Computed values

Sr2SnPbSi [Pm], -2.4% biaxial strain in the (010) plane / DFT-PBEsol / D(E) averaged from about 0.2 eV below to about 0.2 eV above EF: 0.350 states/eV per atom / total energy per atom referenced to zero strain: 10.38 meV/atom / average in-plane normal stress (+ tensile, − compressive): -2.461 GPa
TaRuCo [P6_3/mmc, no. 194], +1.5% axial strain in the [0001] direction / DFT-HSE06 / D(E) averaged from about 0.2 eV below to about 0.2 eV above EF: 0.367 states/eV per atom / total energy per atom referenced to zero strain: 4.034 meV/atom / uniaxial stress (tension positive): 6.123 GPa
TaZr2S6 [P-3m1, no. 164] / HISS+SOC / D(E) averaged from about 0.2 eV below to about 0.2 eV above EF: 0.246 states/eV per atom
LaTi2InC [P4/mmm] / DFT-PBEsol / D(E) averaged from about 0.2 eV below to about 0.2 eV above EF: 0.891 states/eV per atom / degree of spin polarisation around EF: 15.65 % / arithmetic mean of the Voigt and Reuss shear moduli: 53.17 GPa / aggregate Young's modulus Y (VRH): 136.2 GPa / single-crystal elastic constant C11: 201.1 GPa / single-crystal elastic constant C12: 99.38 GPa
NbAu2Zn3 [P4/mmm, no. 123] / AM05 / D(E) averaged from about 0.2 eV below to about 0.2 eV above EF: 0.386 states/eV per atom
La4N3 [I4/mmm, no. 139] / DFT (LDA) / D(E) averaged from about 0.2 eV below to about 0.2 eV above EF: 0.456 states/eV per atom
CoNiHg2 [P4/mmm] / PBEsol+SOC (remark: not the ground state) / D(E) averaged from about 0.2 eV below to about 0.2 eV above EF: 1.341 states/eV per atom / largest atomic spin magnetic moment: 1.375 μB / highest atom-resolved orbital moment mL in absolute value: 0.101 μB
ScInBiO2 [I4mm], -2.4% biaxial strain in the (001) plane / vdW-DF / D(E) averaged from about 0.2 eV below to about 0.2 eV above EF: 0.211 states/eV per atom
CaLaPdZn2 [Imm2, no. 44], -1.2% biaxial strain parallel to (100) / MGGAC / D(E) averaged from about 0.2 eV below to about 0.2 eV above EF: 0.674 states/eV per atom
HfAu [P4/nmm, no. 129] / DFT-PBEsol / D(E) averaged from about 0.2 eV below to about 0.2 eV above EF: 0.491 states/eV per atom / arithmetic mean of the Voigt and Reuss shear moduli: 70.03 GPa / aggregate Young's modulus Y (VRH): 183.2 GPa / single-crystal elastic constant C11: 211.1 GPa / single-crystal elastic constant C12: 135.3 GPa / single-crystal elastic constant C13: 127.1 GPa
Si5C [P3m1, no. 156], under 2 GPa pressure / SCAN+rVV10 / D(E) averaged from about 0.2 eV below to about 0.2 eV above EF: 0.074 states/eV per atom
Nb2Fe [P-3m1] / HSE12s (remark: doubtful: a missing or small moment may come from starting with too little spin, or none) / D(E) averaged from about 0.2 eV below to about 0.2 eV above EF: 0.391 states/eV per atom
Ca2RhLiN [P4/mmm, no. 123] / SG4 / D(E) averaged from about 0.2 eV below to about 0.2 eV above EF: 0.510 states/eV per atom
fcc copper, -2% axial strain in the [001] direction / HISS / D(E) averaged from about 0.2 eV below to about 0.2 eV above EF: 0.208 states/eV per atom / mean Fermi velocity ⟨vF⟩: 15.57 10⁵ m/s
LaScGa2 [P4/mmm, no. 123], -1% axial strain in the [001] direction / DFT-PBEsol / D(E) averaged from about 0.2 eV below to about 0.2 eV above EF: 0.597 states/eV per atom / mean Fermi velocity ⟨vF⟩: 3.731 10⁵ m/s / total energy per atom referenced to zero strain: 0.627 meV/atom / uniaxial stress (tension positive): -0.872 GPa
MgSi [P2_1/m, no. 11] / DFT (LDA) / D(E) averaged from about 0.2 eV below to about 0.2 eV above EF: 0.244 states/eV per atom / mean Fermi velocity ⟨vF⟩: 6.810 10⁵ m/s
Cu2Zn4AlSi [P-6m2, no. 187] / HSE12s / D(E) averaged from about 0.2 eV below to about 0.2 eV above EF: 0.243 states/eV per atom
Sc2PdAu3 [P4mm, no. 99] / DFT (LDA) / D(E) averaged from about 0.2 eV below to about 0.2 eV above EF: 0.468 states/eV per atom
PdSn [Cmcm, no. 63] / optB88-vdW / D(E) averaged from about 0.2 eV below to about 0.2 eV above EF: 0.380 states/eV per atom / mean Fermi velocity ⟨vF⟩: 7.507 10⁵ m/s
CuNiH3 [Pm-3m, no. 221], fixed LiNiH3 cell / MS1 / D(E) averaged from about 0.2 eV below to about 0.2 eV above EF: 0.154 states/eV per atom / largest atomic spin magnetic moment: 0.000 μB
Zr4ZnInN2 [P-6m2, no. 187] / r2SCAN+rVV10+SOC / D(E) averaged from about 0.2 eV below to about 0.2 eV above EF: 0.341 states/eV per atom
HfRh2Zn [Fm-3m, no. 225] / DFT-r2SCAN / D(E) averaged from about 0.2 eV below to about 0.2 eV above EF: 0.188 states/eV per atom / mean Fermi velocity ⟨vF⟩: 4.716 10⁵ m/s / ħω_p (directional average): 2.837 eV / bulk resistivity × MFP, directional mean: 38.30 10⁻¹⁶ Ω m²
tantalum disilicide (TaSi2) [P4/nmm, no. 129] / mBEEF / D(E) averaged from about 0.2 eV below to about 0.2 eV above EF: 0.312 states/eV per atom
TiNbMoAl [P4mm, no. 99], strained +5.4% in shear between [001] and [110] / TM / D(E) averaged from about 0.2 eV below to about 0.2 eV above EF: 0.493 states/eV per atom / mean Fermi velocity ⟨vF⟩: 2.886 10⁵ m/s / total energy per atom referenced to zero strain: 12.57 meV/atom / τ: 4.594 GPa
tantalum ditelluride (TaTe2) [R3m, no. 160] / DFT-HSE06 / D(E) averaged from about 0.2 eV below to about 0.2 eV above EF: 0.717 states/eV per atom / mean Fermi velocity ⟨vF⟩: 3.274 10⁵ m/s
VTi2SiC4 [P3m1], -1.5% uniaxial strain along [11-20] / DFT-PBEsol / D(E) averaged from about 0.2 eV below to about 0.2 eV above EF: 0.349 states/eV per atom / total energy per atom referenced to zero strain: 1.931 meV/atom / uniaxial stress (tension positive): -3.562 GPa
anti-ThCr2Si2-type Gd2BiO2, [001] axis strained by +1%, remaining dimensions unchanged / DFT-HSE06 / D(E) averaged from about 0.2 eV below to about 0.2 eV above EF: 0.106 states/eV per atom / degree of spin polarisation around EF: -1.51 % / largest atomic spin magnetic moment: 6.933 μB / total energy per atom referenced to zero strain: 0.703 meV/atom / uniaxial stress (tension positive): 1.082 GPa
PbZn3Se2Te2 [Cm] / DFT (LDA) / D(E) averaged from about 0.2 eV below to about 0.2 eV above EF: 0.218 states/eV per atom
CaPt3P [P4mm] / vdW-DF2 / D(E) averaged from about 0.2 eV below to about 0.2 eV above EF: 0.602 states/eV per atom
Ti4ZrN4 [I4/m, no. 87], -4.5% biaxial strain parallel to (001) / DFT-HSE06 (remark: doubtful: the average over energy may be far from the value at the Fermi level itself, and can even change the other way) / D(E) averaged from about 0.2 eV below to about 0.2 eV above EF: 0.341 states/eV per atom
Y3Hg2Ga [P4/mmm, no. 123] / r2SCAN+D3(BJ) / D(E) averaged from about 0.2 eV below to about 0.2 eV above EF: 0.703 states/eV per atom
RhCd [P2_13, no. 198], fixed RhSn cell / AM05 / D(E) averaged from about 0.2 eV below to about 0.2 eV above EF: 1.031 states/eV per atom